Computed values

crystal & symmetry & system & method & remark & specific surface energy [J/m2] \\
\hline
(10-10) Pb3 Se1 Te2 surface & P-3m1, #164 & 3.9 Å thick film & PBEsol & - & 0.54 \\
(10-10) Pt1 Se1 Te1 surface & P-3m1, #164 & 6.8 Å thick film & r2SCAN & doubtful: it includes the strain energy of another functional's geometry & 0.40 \\